Computed values

Q: What does r2SCAN meta-GGA give for an O atom (bonded to 1 In and 2 Ga at 1.82 to 2.13 Å) in a-In–Ga–Zn–O with cation ratio In:Ga:Zn = 1:4:1 (defect-free, quenched sample 7) (remark: such values missed their lab check; a learned potential made the glass)?
A: The ¹⁷O C_Q is 5.02 MHz and the asymmetry ηQ of the quadrupole coupling tensor is 0.65.

Q: What does rev-vdW-DF2//r2SCAN+rVV10 give for the reaction ZrCl4 → ZrCl3* + Cl* (dissociative adsorption) on bare wurtzite ZnO(10-10) (1.34 nm² cell) (remark: r2SCAN+rVV10 missed its lab check on barriers)?
A: The energy barrier relative to the adsorbed reactants is 0.38 eV, the TS energy relative to isolated reactants is -3.23 eV and the Ea (reverse) is 0.09 eV.

Q: What does r2SCAN meta-GGA give for a Zn atom (bonded to 4 O at 1.92 to 1.99 Å) in a-In–Ga–Zn–O with cation ratio In:Ga:Zn = 2:1:3 (defect-free, quenched sample 6) (remark: such values missed their lab check; a learned potential made the glass)?
A: The nuclear quadrupole coupling constant C_Q of ⁶⁷Zn is 11.7 MHz and the asymmetry ηQ of the quadrupole coupling tensor is 0.82.

Task: estimate the RPBE//rev-vdW-DF2 result for MoOCl4* → MoCl4* + O* on Mo(321) already carrying 5.4 × 10¹⁴ Si adatoms/cm² (1.11 nm² cell) (remark: it may split as it lands; the barrier may be too high, as the path starts above the reactants' lowest state; further bonds break past the saddle).
Answer: transition-state energy relative to the adsorbed reactant 0.57 eV

Task: estimate the HSE06 hybrid DFT result for Zr on Hf's site next to interstitial Cu in monoclinic HfO2 [P21/c] (charge +2, spin 1/2, about C1 symmetry, nucleus: Zr with 7 O at 2.04 to 2.26 Å, part of the defect, 3.8 Å from the atom with the most spin) (remark: not checked against measurements).
Answer: e²qQ/h (⁹¹Zr) -24.3 MHz and asymmetry of the EFG tensor 0.72

Task: estimate the HSE06 hybrid DFT result for the magnesium–tin complex (Mg(Ga)–Sn(Ga)) in beta-Ga2O3 (charge +1, spin 1/2, on the Ga site with 6 O at a mean 2.00 Å and the Ga site with 6 O at a mean 2.00 Å, about C1 symmetry, nucleus: O with 3 Ga at 1.85 to 1.93 Å, 2.76 Å from the atom with the most spin).
Answer: site-projected net spin of p character (PAW sphere) 0.029 electrons

Task: estimate the RPBE result for a zinc cluster of 2 atoms on Ru(0001) precovered with a complete H layer in fcc threefold hollows (unreacted with the surface) (remark: the same calculation in r2SCAN+rVV10 missed its lab check).
Answer: heaped or upright minus flat-lying energy difference 0.02 eV

Q: What does DD-RSH-CAM give for Pd on As's site in monoclinic As2Se3 [P21/c] (on the 4e site with 3 Se neighbours at a mean 2.42 Å)?
A: The minimum Pd–Se interatomic distance in charge state -2 is 2.48 angstrom, the Pd displacement from the ideal lattice site, charge state -2 is 0.23 angstrom, the minimum Pd–Se interatomic distance in charge state -3 is 2.40 angstrom and the Pd displacement from the ideal lattice site, charge state -3 is 1.19 angstrom.

Task: estimate the harmonic transition-state theory on RPBE//rev-vdW-DF2 result for the reaction AlH3(N(CH3)3)* → AlH3* + N(CH3)3* on Al-terminated RuAl(100) precovered with 13.0 F per nm² (1.07 nm² cell) (remark: the layer rearranges into a higher form than its reference, and a lower one may exist; an adsorbed state may be short-lived; the surface itself rearranges; only an estimate, as no saddle converged; may be too fast, as any rise to the separated fragments isn't counted).
Answer: log10 of the forward rate coefficient in s⁻¹ at 200 °C 0.6, log10 of the forward rate coefficient in s⁻¹ at 300 °C 2.8 and log10 of the forward rate coefficient in s⁻¹ at 400 °C 4.4

Q: What does PBE0-D3(BJ)//ωB97X-D3(BJ) give for the reactant complex of the gas-phase protolysis Ti(NH2)3F + NH3 → Ti(NH2)4 + HF (singlet) (remark: not checked against measurements)?
A: The enthalpy relative to the separated reactants at 298 K is -33.6 kJ/mol.

Q: What does LAK on r2SCAN geometries give for an O atom (neighbours Ga at 1.95 Å (which has 4 O), In at 2.09 Å (4 O), In at 2.26 Å (5 O), In at 2.43 Å (6 O); 2.96 Å from the defect) at an O vacancy holding one H (charge +1; as H on metal; the missing O was bonded to 2 In and 2 Ga; nearest metals Ga at 1.9 Å, In at 2.3 Å, Ga at 2.5 Å, In at 2.8 Å and Ga at 3.6 Å) in a-In–Ga–Zn–O with cation ratio In:Ga:Zn = 2:3:1 (remark: such values missed their lab check; a learned potential made the glass)?
A: The ¹⁷O C_Q is 3.09 MHz and the asymmetry ηQ of the quadrupole coupling tensor is 0.66.

Q: What does r2SCAN+rVV10 give for the band of the O-H stretch of hydrogen-bonded OH bonded to Ga and In (the lower in wavenumber of 2 such; one mode per cell) at the reacting site after the step O-H* + O-WF5* → (O)2WF4* + HF (earlier: WF6 binds at O-H and loses F as HF) on a-InGaZnO4 (6.9 OH/nm²) (1.2 nm² cell) (remark: one small patch, and a learned potential made the glass; the product may have lower forms)?
A: The mean length of the bonds involved in the stretch is 0.992 angstrom, the Cartesian IFC between the bonded atoms in the bond direction is 36.0 eV/Å² and the H-bond length d(H···O) is 1.71 angstrom.

Q: What does r2SCAN meta-GGA give for an In atom (neighbours O at 2.09, 2.10, 2.14, 2.26 and 2.35 Å; nearest metal Ga at 3.08 Å; 2.47 Å from the defect) at an O vacancy holding one H (charge 0; as H on metal; the missing O was bonded to 1 In and 2 Ga; nearest metals Ga at 1.8 Å, Ga at 1.9 Å, In at 2.5 Å, In at 3.3 Å and Ga at 3.4 Å) in amorphous ternary oxide containing indium and gallium in a mole ratio of 1 to 2 (remark: a learned potential made the glass; this form is never the stable one in HSE06)?
A: The site-projected s spin magnetisation (PAW sphere) is 0.022 electrons, the spin-up minus spin-down p occupancy of the atom's PAW sphere is 0.029 electrons and the d-orbital spin population in the atom's PAW sphere is 0.010 electrons.

Q: What does r2SCAN+rVV10 give for the reaction O-H* + Si(OEt)4 + MeNH2 → O-Si(OEt)3* + EtOH + MeNH2 (first ligand exchange) on (101) face of α-cristobalite (SiO2) bearing 4.9 single silanols (≡Si–OH) per square nanometre (1.63 nm² cell)?
A: The change in outward dipole moment per cell from the pre-reaction to the post-reaction surface (any gaseous product removed) is 0.69 e Å.

Q: What does rev-vdW-DF2 give for adsorbed I atom on the Si-terminated (111) surface of NiSi2 carrying 15.6 preadsorbed Si per nm² (1.15 nm² cell) (remark: this method missed its lab check on clean surfaces)?
A: The adsorption energy E_ads (negative = bound) is -2.43 eV and the change in adsorption energy relative to the clean surface (positive = weaker binding) is 0.08 eV.

Task: estimate the DFT (PBEsol) result for perovskite (SrTiO3)_8 containing 1 Sr-site Ca and 1 Ti-site Zr (one quasi-random cell, stress-free, space group P1) (remark: not checked against measurements).
Answer: wavenumber of the lowest-lying optic mode at the Brillouin-zone centre (40-atom cell, no LO–TO splitting) 50 cm-1 and Gamma-point frequency of the top optical branch (40-atom cell, nonanalytic term omitted) 819 cm-1

Task: estimate the r2SCAN+rVV10 result for one Ca atom on free-standing monolayer 1H-MoSe2 with O in place of one Se of the upper face (where it lands from above) (remark: this method missed its lab check).
Answer: out-of-plane position relative to the sheet center plane 2.93 angstrom

Task: estimate the TASK result for an O vacancy with added H near the interface of amorphous HfO2 on amorphous Al2O3 (0.1 Å into the amorphous Al2O3 from interface 1) (remark: one site in one model; the glass itself may hold the carrier; the same calculation in HSE06 missed its lab check).
Answer: trap energy ET − EV for the +1/-1 transition, with respect to the a-HfO2 valence band 4.66 eV

Task: estimate the r2SCAN meta-GGA result for the (11-22) face of AlN [P6_3mc] (wurtzite structure, 18.4 Å slab, relaxed in the 1×1 cell, a corrugated cut whose sides interlock by 0.31 Å, with Al outermost on one side and N on the other, on the side cut with Al outermost, for the Al atom 1.00 Å below the outermost atom) (remark: may depend on the slab's thickness).
Answer: outward relaxation relative to the bulk-terminated position -0.01 angstrom, displacement parallel to the surface from the ideal bulk site 0.26 angstrom, q_Bader 1.79 e, minimum Al-N distance 1.88 angstrom and local magnetic moment 0.08 μ_B

Task: estimate the DFT (PBEsol) result for copper in an interstitial position (Cu(i)) in argutite (GeO2) (in the lowest form on its migration path) (remark: a rival form or path lies close; not checked against measurements).
Answer: algebraically smallest eigenvalue of Pij, the elastic dipole tensor, in the +1 charge state with EF at the valence-band edge (positive if the crystal expands) 13.8 eV, P2 (principal elastic dipole components ordered P1 ≤ P2 ≤ P3, positive = expansive), q = +1, EF = E_VBM 16.4 eV and largest principal value of the elastic dipole tensor in charge state +1 with the Fermi level at the VBM (positive for lattice expansion) 23.7 eV

Task: estimate the r2SCAN+rVV10 result for the band of the wag of NH2 bonded to Ga (mixed with the Ga-N stretch of NH2 bonded to Ga; the lower in wavenumber of 2 such; one mode per cell) at the reacting site after the step N-H* + HfCl4 → N-HfCl3* + HCl on (NH2 + H)/GaN(10-10) at full coverage (one NH2 atop each surface Ga, one H atop each surface N) (1.0 nm² cell) (remark: the product may have lower forms; less sure, as it couples to atoms that were held).
Answer: weight of the assigned motion in the band 56 %

Task: estimate the r2SCAN + Kubo-Greenwood on PBEsol geometries result for random substitution of copper by platinum in CuAl2 [I4/mcm] (2.9 per 100 lattice sites, or 9% of the Cu sites, atoms at rest, averaged over directions).
Answer: ρ0 6.1 uOhm cm and residual resistivity per unit defect concentration 2.1 μΩ cm per % of sites

Task: estimate the HSE06 on r2SCAN geometries result for an O atom (neighbours Ga at 1.86 Å (which has 4 O), Ga at 1.95 Å (6 O), In at 2.09 Å (6 O); 2.39 Å from the defect) at interstitial H (charge -1; as H on metal; nearest metals Ga at 1.5 Å, In at 2.0 Å, In at 2.8 Å, Ga at 3.1 Å and In at 3.5 Å) in amorphous ternary oxide containing indium and gallium in a mole ratio of 1 to 1 (remark: such values missed their lab check; a learned potential made the glass; usually not the lowest form at this charge).
Answer: ¹⁷O C_Q 5.67 MHz and asymmetry ηQ of the quadrupole coupling tensor 0.22

Task: estimate the r2SCAN meta-GGA result for an unsupported (010) film with a thickness of 0.39 nm, made of Cu3Al [Pmmn] (with the a axis shorter than b, 3 atomic layers, both faces Al/Cu-terminated) (remark: this method missed its lab check on elements' work functions).
Answer: WF 4.26 eV

Q: What does r2SCAN meta-GGA give for a Ga atom (bonded to 5 O; 3.71 Å from the defect) at interstitial H (charge -1; as a hydroxyl; nearest metals Ga at 2.3 Å, Ga at 2.5 Å, Ga at 2.6 Å, Ga at 2.7 Å and Ga at 2.7 Å) in amorphous ternary oxide containing indium and gallium in a mole ratio of 1 to 5 (remark: such values missed their lab check; a learned potential made the glass; metals trap two of the electrons, and in HSE06 such forms are almost never as stable as charge +1; includes a lasting rearrangement of the glass)?
A: The ⁷¹Ga quadrupolar coupling constant C_Q is 9.3 MHz and the asymmetry ηQ of the quadrupole coupling tensor is 0.17.

Q: What does LDA on r2SCAN+rVV10 geometries give for a freestanding Hf0.5Zr0.5O2 membrane with (011) faces and 8 cation layers, derived from the monoclinic P21/c polymorph (Hf and Zr in alternate planes, with 1 × (O replaced by 2 Cl) on each face per 38 Å² cell) (remark: not checked against measurements)?
A: The surface energy σ (mean of both faces, relative to the crystal and free HCl and H2O at 0 K) is 0.59 J m⁻², the excess energy over the bulk monoclinic (P21/c) polymorph and free HCl and H2O molecules at 0 K is 172.9 meV per cation, the reaction energy relative to the bare film per O replaced by 2 Cl, consuming HCl and releasing H2O (negative if favorable) is -2.740 eV and the magnitude of the vacuum-level step across the film is 0.04 eV.

Task: estimate the ωB97M-V//r2SCAN+rVV10 result for the reaction O-H* + Hf(NEtMe)4 → O-Hf(NEtMe)3* + HNEtMe (first ligand exchange) on hydroxylated monoclinic ZrO2(-111), with 2.3 terminal OH, 2.3 bridging OH and 2.3 H2O per nm² (1.33 nm² cell) (remark: r2SCAN+rVV10 missed its lab check on barriers; a higher saddle may lie on the way; the path ends above the lowest product, and the step's own rise may be far lower; the saddle covers only a later part of the step).
Answer: energetic span δE, max(Ej − Ei) with state j after state i, desorption included 0.64 eV

Task: estimate the r2SCAN meta-GGA result for a Ru atom (bonded to 9 Ru at 2.55 to 2.76 Å; in the electrode's outer plane) in a stack of amorphous Al2O3 between Ru(0001) electrodes (remark: one small model of the interface; the stack has a lower, rebuilt form).
Answer: ruthenium net charge from Bader partitioning of the ground-state density -0.03 e

Task: estimate the r2SCAN meta-GGA result for an O atom (bonded to 3 In; 3.32 Å from the defect) at an O vacancy holding two H (charge +2; as one H on metal and a hydroxyl; the missing O was bonded to 2 In and 2 Ga; nearest metals Ga at 1.8 Å, In at 2.4 Å, Ga at 2.4 Å, In at 2.4 Å and Ga at 3.4 Å) in amorphous In-Ga oxide (In:Ga = 3:1) (remark: not checked against measurements; a learned potential made the glass; without the cell's charged background, about 0.2 eV higher per unit of positive charge; with the core hole its sign may differ).
Answer: O 1s binding energy shift without final-state effects, relative to the O average in the defect-free film -0.01 eV and O 1s binding energy shift without final-state effects, relative to the same atom in the absence of the defect 0.11 eV

Task: estimate the LAK ΔSCF on r2SCAN geometries result for the O atom (of those within 4 Å) whose 1s level changes most at an O vacancy holding one H (charge -1; with two electrons trapped on metals) in amorphous ternary oxide containing gallium and zinc in a mole ratio of 1 to 5 (remark: not checked against measurements; a learned potential made the glass; some sites may ionize in a larger cell; some sites aren't minima in HSE06; most sites are probably less stable than at charge +1).
Answer: O 1s binding energy shift scatter (1σ, 25 sites) 0.49 eV

Task: estimate the rev-vdW-DF2 result for the band of the O-H stretch of hydrogen-bonded OH bonded to Si (the 3rd highest in wavenumber of 3 such; one mode per cell) at the reacting site after the step O-H* + HfCl4 → O-HfCl3* + HCl on 4H-SiC(0001), with one OH on each top Si atom (1.0 nm² cell) (remark: an idealized termination; the product may have lower forms).
Answer: harmonic vibrational frequency 3286 cm-1

Task: estimate the r2SCAN meta-GGA result for the oxygen–tin complex (O(C)–Sn(C)) in cubic diamond (C) (charge -2, C1 but nearly Cs symmetry, local vibrational mode: the only one found about its light atoms, mainly a stretch of C-O).
Answer: harmonic ¹⁶O → ¹⁸O isotope shift for the defect O atom -45.5 cm-1 and ¹²C→¹³C isotope shift of the harmonic frequency for one C atom 1.26 Å from the defect's O -29.8 cm-1